{"compound": "PdSnSe4", "system": "neutral missing Se atom (next to 2 Pd and 1 Sn) in a sheet, 36-atom cell", "method": "r2SCAN meta-GGA", "EA [eV]": 5.41}
{"compound": "niobium diselenide (NbSe2)", "space_group": "#187", "system": "Si substituting for Se (site 4 of 4), 1 in 24", "method": "HSE06+D3(BJ)", "energy of substitution [eV]": 3.03}